Simulation summary

According to r²SCAN, Nb2WAu2 in No. 129 has a shear modulus of 60 GPa and a Young's modulus of 164 GPa. According to r²SCAN, LiZrCu2P2 in No. 164 (no spin) has a shear modulus of 41 GPa and a Young's modulus of 104 GPa. At the r2SCAN+rVV10 level, NaCuTe in No. 62 shows a shear modulus of 21.6 GPa and a Young's modulus of 56.3 GPa. According to r2SCAN+rVV10, CsPt2Hg2 in No. 139 has a shear modulus of 23 GPa and a Young's modulus of 61 GPa. According to r²SCAN, silica in No. 148 has a shear modulus of 12 GPa and a Young's modulus of 27 GPa. In experiments on SiO2 (amorphous), the shear modulus is 30 GPa (quartz fiber). In experiments on SiO2 (amorphous, vitreous), the Young's modulus is 73 GPa (298 K). At the r²SCAN level, W7In in No. 123 (no spin) shows a shear modulus of 126 GPa and a Young's modulus of 328 GPa. At the r²SCAN level, LaMo4C4 in I4/m shows a shear modulus of 98 GPa and a Young's modulus of 253 GPa. At the r²SCAN level, SmMnB2 in No. 62 shows a shear modulus of 94.4 GPa and a Young's modulus of 223 GPa.